Relaxed structures from a DFT study of interstitial S at the perfect 60° dislocation in Si (Fd-3m)

They can include metastable forms and reference structures, such as a clean host or a free molecule. Learned potentials proposed many of the starting structures, and made any amorphous part.

The host after the guest has left (Si576), relaxed in r2SCAN:
576
Lattice="18.2425 -18.9558 -1.0481 21.6862 18.9558 0.6063 0 0 15.3992" pbc="T T T"
Si 25.96 0.438 -0.255
Si 23.822 -0.404 -0.223
Si 22.103 -3.563 -0.052
Si 17.629 -2.761 -0.072
Si 19.798 -16.205 0.033
Si 22.089 -15.407 0.033
Si 20.046 -6.724 0.044
Si 22.257 -5.928 0.037
Si 15.479 -3.595 0.001
Si 24.309 -2.742 -0.04
Si 15.48 -15.433 0.079
Si 15.634 -13.081 0.145
Si 22.263 -13.039 0.076
Si 17.839 -12.251 0.095
Si 24.54 -12.278 0.11
Si 17.887 -9.891 0.109
Si 24.588 -9.883 0.102
Si 20.098 -9.087 0.08
Si 13.499 -6.825 0.147
Si 26.837 -6.659 0.107
Si 15.642 -5.947 0.085
Si 29.087 -3.317 0.115
Si 11.293 -3.173 0.142
Si 13.54 -9.143 0.18
Si 26.845 -9.085 0.157
Si 29.09 -5.771 0.17
Si 31.524 -2.651 0.334
Si 10.889 -0.924 0.326
Si 11.341 -9.87 0.35
Si 32.237 -0.352 0.403
Si 9.124 -6.137 0.487
Si 34.491 0.396 0.533
Si 6.91 -6.779 0.61
Si 9.139 -3.852 0.589
Si 38.735 -0.42 0.574
Si 34.952 2.731 0.741
Si 4.977 -2.742 0.764
Si 30.795 3.862 0.914
Si 33.026 6.782 0.891
Si 5.418 -0.409 0.976
Si 7.697 0.309 1.04
Si 1.103 0.409 1.007
Si 29.015 0.945 1.045
Si 30.812 6.146 1.014
Si 8.393 2.615 1.131
Si 28.625 3.195 1.24
Si 28.596 9.87 1.15
Si 10.841 3.283 1.333
Si 10.839 5.735 1.287
Si 13.095 6.624 1.347
Si 26.431 6.837 1.301
Si 13.086 9.049 1.303
Si 26.392 9.15 1.291
Si 24.46 3.579 1.443
Si 17.681 5.909 1.421
Si 24.298 5.935 1.374
Si 19.892 6.707 1.419
Si 19.835 9.071 1.395
Si 15.341 9.856 1.37
Si 22.046 9.876 1.371
Si 22.089 12.236 1.396
Si 15.382 12.251 1.376
Si 17.653 13.025 1.421
Si 24.295 13.064 1.355
Si 24.445 15.416 1.426
Si 15.628 2.722 1.483
Si 22.31 2.747 1.511
Si 17.836 3.544 1.5
Si 17.802 15.398 1.491
Si 20.09 16.19 1.494
Si 16.123 0.386 1.65
Si 13.981 -0.457 1.666
Si 20.538 -0.416 1.7
Si 27.185 -0.299 1.687
Si 22.712 0.403 1.692
Si 18.755 -3.57 1.87
Si 25.534 -3.505 1.916
Si 14.377 -2.807 1.921
Si 20.939 -2.763 1.852
Si 16.466 -16.239 2.009
Si 18.719 -15.406 1.968
Si 18.911 -13.045 2.014
Si 21.153 -12.245 2.001
Si 21.211 -9.876 2.005
Si 16.792 -9.098 2.039
Si 23.45 -9.089 2.016
Si 16.736 -6.745 2.011
Si 23.413 -6.708 1.974
Si 18.92 -5.93 1.961
Si 25.647 -5.893 2.006
Si 12.362 -3.902 2.046
Si 27.772 -2.62 1.966
Si 14.572 -12.261 2.077
Si 14.608 -9.923 2.101
Si 27.968 -9.935 2.1
Si 30.217 -6.641 2.119
Si 12.434 -6.184 2.125
Si 31.125 0.725 2.11
Si 32.497 -5.88 2.244
Si 10.238 -9.157 2.314
Si 32.59 -3.487 2.294
Si 10.229 -6.857 2.372
Si 34.927 -2.746 2.373
Si 8.119 -2.95 2.55
Si 35.315 -0.396 2.547
Si 37.65 0.389 2.516
Si 5.86 -5.961 2.557
Si 5.931 -3.635 2.653
Si 33.956 3.613 2.676
Si 10.842 -0.893 2.772
Si 31.765 2.912 2.758
Si 34.054 5.945 2.782
Si 2.171 -0.401 2.915
Si 4.461 0.405 2.946
Si 8.562 -0.668 2.96
Si 4.942 2.74 3.001
Si 29.728 6.829 2.994
Si 29.702 9.133 3.047
Si 7.292 3.459 3.059
Si 7.413 5.849 3.09
Si 27.637 3.769 3.245
Si 27.547 6.081 3.199
Si 9.704 6.588 3.188
Si 11.958 9.885 3.207
Si 25.315 9.921 3.228
Si 12.15 2.621 3.314
Si 14.288 5.871 3.295
Si 21.016 5.913 3.349
Si 16.522 6.688 3.334
Si 23.201 6.723 3.304
Si 16.48 9.068 3.303
Si 23.139 9.078 3.287
Si 18.718 9.858 3.32
Si 18.765 12.227 3.338
Si 25.344 12.251 3.263
Si 21.005 13.027 3.333
Si 19.004 2.745 3.445
Si 25.574 2.789 3.373
Si 14.399 3.489 3.372
Si 21.188 3.554 3.426
Si 21.173 15.388 3.4
Si 23.418 16.217 3.379
Si 12.693 0.304 3.494
Si 17.235 -0.423 3.62
Si 23.919 -0.397 3.634
Si 19.403 0.399 3.608
Si 26.086 0.466 3.611
Si 15.49 -3.6 3.847
Si 22.108 -3.56 3.798
Si 17.637 -2.767 3.786
Si 24.322 -2.745 3.814
Si 19.802 -16.201 3.87
Si 15.394 -15.436 3.94
Si 22.088 -15.399 3.875
Si 22.26 -13.035 3.921
Si 17.819 -12.258 3.947
Si 24.581 -9.888 3.95
Si 20.093 -9.09 3.929
Si 20.046 -6.724 3.891
Si 15.641 -5.954 3.941
Si 22.26 -5.928 3.886
Si 11.217 -2.994 3.856
Si 15.601 -13.081 3.993
Si 24.535 -12.278 3.955
Si 17.879 -9.896 3.959
Si 26.836 -9.098 4.004
Si 26.818 -6.681 3.954
Si 29.061 -5.812 4.01
Si 29.023 -3.385 3.95
Si 13.545 -9.177 4.06
Si 13.512 -6.867 4.052
Si 11.342 -9.899 4.206
Si 31.376 -2.654 4.173
Si 31.519 -0.272 4.153
Si 9.135 -6.094 4.324
Si 6.92 -6.753 4.449
Si 9.133 -3.796 4.414
Si 38.759 -0.427 4.383
Si 34.097 0.46 4.438
Si 5.005 -2.748 4.625
Si 34.822 2.74 4.623
Si 33.029 6.749 4.749
Si 1.099 0.416 4.826
Si 30.864 3.769 4.789
Si 5.524 -0.424 4.863
Si 30.831 6.071 4.874
Si 7.87 0.287 4.977
Si 8.427 2.622 4.992
Si 28.789 2.885 5.046
Si 28.602 9.895 4.99
Si 10.845 5.741 5.142
Si 26.455 6.824 5.129
Si 26.407 9.143 5.13
Si 10.855 3.292 5.193
Si 24.315 5.934 5.221
Si 13.097 6.629 5.199
Si 13.085 9.053 5.154
Si 19.836 9.069 5.244
Si 15.338 9.86 5.217
Si 22.049 9.873 5.22
Si 22.093 12.235 5.246
Si 15.379 12.256 5.219
Si 24.304 13.058 5.21
Si 29.517 0.631 5.257
Si 15.617 2.722 5.329
Si 17.834 3.537 5.349
Si 24.476 3.578 5.295
Si 17.678 5.905 5.271
Si 19.891 6.703 5.269
Si 17.652 13.021 5.262
Si 17.804 15.39 5.319
Si 24.464 15.414 5.285
Si 20.091 16.186 5.329
Si 22.326 2.747 5.359
Si 13.847 -0.503 5.489
Si 20.581 -0.414 5.544
Si 27.373 -0.339 5.515
Si 16.016 0.375 5.485
Si 22.755 0.404 5.527
Si 18.764 -3.572 5.724
Si 20.949 -2.764 5.705
Si 16.478 -16.234 5.824
Si 18.727 -15.405 5.801
Si 21.155 -12.245 5.849
Si 23.411 -6.712 5.826
Si 18.929 -5.932 5.813
Si 12.288 -3.735 5.81
Si 25.532 -3.523 5.776
Si 14.377 -2.812 5.759
Si 27.776 -2.669 5.83
Si 18.913 -13.044 5.858
Si 14.562 -12.286 5.945
Si 21.21 -9.877 5.855
Si 16.791 -9.101 5.892
Si 23.449 -9.092 5.867
Si 16.744 -6.744 5.862
Si 12.383 -6.06 5.941
Si 25.646 -5.905 5.86
Si 14.616 -9.955 5.966
Si 27.969 -9.926 5.951
Si 30.218 -6.627 5.968
Si 32.496 -5.852 6.075
Si 32.59 -3.447 6.104
Si 10.239 -9.147 6.154
Si 10.218 -6.843 6.21
Si 34.943 -2.74 6.187
Si 35.358 -0.392 6.248
Si 37.681 0.391 6.287
Si 5.878 -5.955 6.41
Si 8.18 -2.95 6.422
Si 5.976 -3.626 6.515
Si 33.892 3.598 6.613
Si 2.146 -0.395 6.732
Si 4.42 0.415 6.749
Si 34.034 5.933 6.663
Si 4.939 2.745 6.838
Si 31.658 3.013 6.827
Si 29.732 6.837 6.824
Si 8.761 -0.725 6.918
Si 7.291 3.475 6.898
Si 7.412 5.861 6.934
Si 29.7 9.14 6.877
Si 27.7 3.692 7.011
Si 27.573 6.02 6.999
Si 9.704 6.597 7.038
Si 14.284 5.865 7.146
Si 23.211 6.722 7.149
Si 16.476 9.067 7.148
Si 23.147 9.077 7.134
Si 11.958 9.896 7.059
Si 25.332 9.903 7.075
Si 25.361 12.242 7.112
Si 30.606 0.929 7.244
Si 12.153 2.59 7.172
Si 25.61 2.775 7.206
Si 14.396 3.48 7.224
Si 21.024 5.911 7.195
Si 16.518 6.685 7.182
Si 18.714 9.857 7.166
Si 18.76 12.227 7.181
Si 21 13.025 7.177
Si 21.165 15.386 7.238
Si 23.404 16.222 7.215
Si 19.009 2.745 7.291
Si 21.196 3.55 7.271
Si 17.232 -0.418 7.431
Si 12.752 0.276 7.418
Si 19.412 0.399 7.431
Si 26.14 0.456 7.41
Si 23.958 -0.397 7.459
Si 17.631 -2.759 7.628
Si 19.804 -16.203 7.713
Si 22.094 -15.405 7.722
Si 20.051 -6.72 7.745
Si 22.264 -5.923 7.739
Si 15.481 -3.592 7.701
Si 22.114 -3.556 7.652
Si 24.329 -2.745 7.665
Si 15.47 -15.429 7.781
Si 15.63 -13.077 7.847
Si 22.265 -13.037 7.77
Si 24.541 -12.276 7.807
Si 17.836 -12.249 7.795
Si 17.888 -9.889 7.809
Si 24.59 -9.881 7.802
Si 20.099 -9.084 7.78
Si 13.502 -6.818 7.848
Si 26.84 -6.657 7.808
Si 15.645 -5.943 7.785
Si 29.094 -3.321 7.819
Si 11.292 -3.175 7.843
Si 13.545 -9.133 7.883
Si 26.846 -9.083 7.858
Si 29.094 -5.771 7.871
Si 10.887 -0.926 8.028
Si 11.348 -9.855 8.057
Si 31.524 -2.637 8.063
Si 9.124 -6.142 8.185
Si 38.752 -0.42 8.208
Si 34.471 0.412 8.246
Si 6.908 -6.783 8.303
Si 9.137 -3.856 8.288
Si 32.208 -0.336 8.292
Si 4.98 -2.746 8.456
Si 34.938 2.742 8.465
Si 33.031 6.801 8.613
Si 5.42 -0.411 8.669
Si 7.697 0.309 8.738
Si 1.113 0.411 8.671
Si 30.769 3.998 8.739
Si 8.393 2.616 8.83
Si 30.8 6.255 8.782
Si 28.599 9.867 8.839
Si 10.84 3.285 9.033
Si 10.839 5.738 8.987
Si 13.094 6.628 9.048
Si 26.478 6.754 8.964
Si 13.084 9.054 9.002
Si 26.415 9.089 8.97
Si 24.297 13.065 9.042
Si 28.664 3.153 9.051
Si 24.492 3.569 9.13
Si 17.681 5.91 9.116
Si 24.318 5.921 9.066
Si 19.893 6.707 9.111
Si 19.836 9.071 9.087
Si 15.337 9.867 9.059
Si 22.048 9.874 9.063
Si 22.091 12.235 9.089
Si 15.377 12.267 9.057
Si 17.652 13.026 9.105
Si 24.447 15.417 9.117
Si 29.253 0.941 9.176
Si 15.628 2.724 9.179
Si 22.337 2.741 9.202
Si 17.838 3.545 9.193
Si 17.806 15.397 9.154
Si 20.095 16.19 9.172
Si 16.12 0.388 9.346
Si 13.979 -0.456 9.364
Si 20.583 -0.41 9.386
Si 27.301 -0.284 9.399
Si 22.778 0.4 9.367
Si 18.762 -3.563 9.569
Si 25.557 -3.496 9.625
Si 14.377 -2.804 9.62
Si 20.948 -2.76 9.552
Si 16.51 -16.238 9.683
Si 18.747 -15.401 9.654
Si 18.924 -13.039 9.707
Si 21.163 -12.238 9.697
Si 21.218 -9.87 9.704
Si 16.8 -9.089 9.74
Si 23.457 -9.081 9.716
Si 16.742 -6.737 9.71
Si 23.424 -6.699 9.675
Si 18.926 -5.923 9.661
Si 25.66 -5.883 9.71
Si 12.362 -3.897 9.747
Si 27.806 -2.614 9.679
Si 14.588 -12.245 9.784
Si 14.617 -9.91 9.803
Si 27.972 -9.928 9.802
Si 30.228 -6.628 9.824
Si 12.435 -6.178 9.826
Si 32.515 -5.887 9.943
Si 10.235 -9.145 10.02
Si 32.638 -3.502 9.986
Si 10.229 -6.848 10.074
Si 34.979 -2.763 10.054
Si 8.117 -2.95 10.248
Si 35.486 -0.431 10.156
Si 37.754 0.38 10.167
Si 31.326 0.703 10.218
Si 5.859 -5.961 10.252
Si 5.928 -3.634 10.35
Si 33.988 3.645 10.413
Si 10.838 -0.89 10.474
Si 31.795 2.981 10.517
Si 34.072 5.971 10.501
Si 2.166 -0.399 10.596
Si 4.458 0.404 10.636
Si 8.557 -0.668 10.659
Si 4.941 2.74 10.694
Si 29.692 6.9 10.735
Si 7.291 3.461 10.757
Si 7.414 5.851 10.788
Si 29.684 9.188 10.767
Si 27.539 6.075 10.929
Si 9.705 6.592 10.889
Si 11.961 9.894 10.91
Si 25.318 9.913 10.892
Si 25.343 12.246 10.943
Si 12.15 2.623 11.013
Si 27.616 3.757 11.031
Si 14.288 5.873 10.992
Si 21.018 5.913 11.038
Si 16.522 6.691 11.027
Si 23.204 6.721 10.99
Si 16.48 9.072 10.993
Si 23.14 9.077 10.978
Si 18.719 9.86 11.012
Si 18.765 12.23 11.026
Si 21.006 13.028 11.024
Si 19.006 2.747 11.135
Si 25.554 2.79 11.092
Si 14.4 3.491 11.069
Si 21.191 3.553 11.11
Si 21.173 15.39 11.086
Si 23.418 16.219 11.069
Si 12.692 0.306 11.193
Si 17.241 -0.421 11.307
Si 23.951 -0.391 11.334
Si 19.412 0.401 11.285
Si 26.124 0.48 11.31
Si 15.491 -3.597 11.545
Si 22.115 -3.553 11.498
Si 17.638 -2.764 11.483
Si 24.331 -2.74 11.514
Si 19.813 -16.201 11.567
Si 15.477 -15.426 11.625
Si 22.095 -15.397 11.573
Si 22.267 -13.031 11.62
Si 17.844 -12.248 11.644
Si 24.591 -9.877 11.65
Si 20.103 -9.083 11.628
Si 20.052 -6.718 11.59
Si 15.642 -5.951 11.64
Si 22.266 -5.921 11.586
Si 11.216 -2.99 11.556
Si 15.636 -13.071 11.687
Si 24.541 -12.27 11.654
Si 17.891 -9.887 11.658
Si 26.848 -9.08 11.706
Si 26.841 -6.654 11.658
Si 29.094 -5.767 11.719
Si 29.094 -3.314 11.668
Si 13.546 -9.172 11.761
Si 13.513 -6.862 11.752
Si 11.339 -9.888 11.909
Si 31.524 -2.646 11.905
Si 9.132 -6.086 12.026
Si 9.131 -3.789 12.115
Si 38.795 -0.435 12.077
Si 32.18 -0.334 12.063
Si 34.471 0.406 12.091
Si 6.912 -6.728 12.159
Si 4.999 -2.749 12.324
Si 34.942 2.743 12.297
Si 1.121 0.414 12.524
Si 30.81 3.813 12.498
Si 33.019 6.761 12.456
Si 5.508 -0.422 12.564
Si 30.804 6.11 12.585
Si 7.86 0.287 12.677
Si 8.422 2.621 12.692
Si 28.586 9.927 12.708
Si 10.845 5.741 12.842
Si 26.411 6.882 12.811
Si 26.384 9.188 12.818
Si 10.854 3.291 12.892
Si 24.294 5.944 12.92
Si 13.098 6.628 12.899
Si 13.088 9.053 12.854
Si 19.835 9.073 12.939
Si 15.345 9.85 12.915
Si 22.049 9.877 12.913
Si 15.392 12.24 12.918
Si 22.089 12.239 12.942
Si 24.302 13.057 12.898
Si 15.619 2.724 13.025
Si 28.713 3 12.957
Si 17.835 3.54 13.041
Si 24.44 3.586 13
Si 17.678 5.909 12.965
Si 19.892 6.706 12.962
Si 17.662 13.011 12.961
Si 17.828 15.377 13.018
Si 24.456 15.415 12.98
Si 20.108 16.181 13.028
Si 22.297 2.752 13.056
Si 13.851 -0.501 13.185
Si 20.563 -0.413 13.227
Si 16.022 0.377 13.177
Si 22.728 0.41 13.204
Si 27.246 -0.328 13.317
Si 18.763 -3.57 13.421
Si 20.946 -2.761 13.4
Si 16.514 -16.234 13.532
Si 18.751 -15.403 13.507
Si 23.415 -6.708 13.526
Si 18.931 -5.928 13.511
Si 12.289 -3.731 13.509
Si 25.54 -3.512 13.475
Si 14.379 -2.809 13.457
Si 27.786 -2.644 13.532
Si 18.925 -13.042 13.56
Si 14.596 -12.269 13.635
Si 21.163 -12.242 13.55
Si 21.215 -9.874 13.555
Si 16.802 -9.092 13.59
Si 23.453 -9.088 13.567
Si 16.747 -6.738 13.56
Si 12.385 -6.055 13.641
Si 25.649 -5.895 13.561
Si 14.63 -9.943 13.661
Si 27.971 -9.926 13.651
Si 30.227 -6.626 13.672
Si 32.518 -5.892 13.787
Si 32.642 -3.508 13.827
Si 10.238 -9.134 13.855
Si 10.219 -6.833 13.911
Si 34.984 -2.765 13.9
Si 35.505 -0.435 13.998
Si 37.768 0.382 14.015
Si 31.371 0.678 13.954
Si 29.081 0.896 14.02
Si 5.871 -5.944 14.12
Si 8.178 -2.946 14.124
Si 5.971 -3.617 14.22
Si 34 3.634 14.256
Si 34.075 5.96 14.346
Si 31.812 2.958 14.363
Si 2.132 -0.397 14.45
Si 4.41 0.415 14.458
Si 4.933 2.744 14.543
Si 29.705 6.864 14.529
Si 8.759 -0.723 14.617
Si 7.287 3.474 14.6
Si 7.411 5.86 14.635
Si 29.698 9.163 14.585
Si 27.496 6.192 14.726
Si 9.704 6.597 14.738
Si 27.559 3.911 14.751
Si 14.287 5.863 14.845
Si 23.137 9.086 14.835
Si 11.961 9.896 14.759
Si 25.316 9.927 14.776
Si 25.351 12.26 14.812
Si 12.154 2.59 14.871
Si 25.559 2.793 14.917
Si 14.399 3.479 14.923
Si 21.014 5.916 14.895
Si 16.522 6.683 14.882
Si 23.197 6.731 14.851
Si 16.481 9.064 14.851
Si 18.718 9.857 14.869
Si 18.762 12.228 14.89
Si 21.002 13.027 14.882
Si 23.402 16.217 14.921
Si 18.996 2.747 14.99
Si 21.178 3.555 14.973
Si 21.162 15.389 14.951
Si 17.226 -0.419 15.127
Si 12.756 0.277 15.116
Si 19.403 0.399 15.125
